Crystal & System & Theory & Remark & Energy of the segregated solute minus that of the solute on a substitutional site in bulk Rh [eV] \\
\hline
Ag segregated at the Σ5 (310)[001] symmetric tilt grain boundary in fcc Rh & substituting on the most open Rh site, one solute atom per 0.91 nm² & r²SCAN & this method missed its lab check & -0.75 \\